DFT results

When Al2TeS4 [I4/m, No. 87] is calculated with DD-RSH-CAM with spin-orbit coupling, the theoretical bandgap difference (lowest direct − fundamental, DD-RSH-CAM) is 0.31 eV.
We ran DFT-r2SCAN on CaLa8Pd6 [R-3, No. 148] and found that its net magnetic moment μ is 0.00 μ_B/atom.
We ran DFT-HSE06 on Bi2Zr6O15 [P-1, No. 2] and found that its theoretical E_g is 3.55 eV.
We ran DFT-r2SCAN on Ta4Sn2GeC2 [P-6m2, No. 187] and found that its B_0 is 161 GPa.
When TaRh6In5 [Cmmm] is calculated with DFT-PBEsol, the average volume per atom is 16.1 A^3/atom.
We ran r2SCAN+rVV10 on Y3Bi5O8I8 [Cmm2, No. 35] and found that its average volume per atom is 24.2 A^3/atom.
Measurements on SrIn2O4 (Pnma) find a band gap of 3.6 eV (tunnel structure). We ran DFT-r2SCAN on CaFe2O4-type SrIn2O4 and found that its theoretical minimum vertical gap between the valence and conduction bands is 2.64 eV.
We ran DFT-r2SCAN on Rh3Sn [P6_3/mmc, No. 194] and found that its average volume per atom is 15.1 A^3/atom.